Simulation summary

formula	system	theory	remark	transition level above valence band of amorphous In2O3 (+7/+5) [eV]
nitrogen on the oxygen site near the interface of a-HfO2 on a-In2O3	within non-crystalline In2O3, 5.5 Å from interface no. 1	DFT (r2SCAN)	one site in one model; the glass itself may hold the carrier; includes a wider rearrangement of the stack; a lower state of another sort isn't counted; an unsure charge correction; the same calculation in HSE06 missed its lab check	0.69